First-principles data

We ran LDA on r2SCAN+rVV10 geometries on a free-standing (011) film of 8 cation layers cut from polar orthorhombic (Pca21) ZrO2 (polar axis c, with 4 H2O taken up on each face per 38 Å² cell) (remark: the same calculation in r2SCAN+rVV10 missed its lab check; includes the effect of the field from its faces' net charge; the bare film is only metastable) and found that its total-energy change on adsorption per H₂O added to the pristine slab (negative if stabilizing) is -1.557 eV.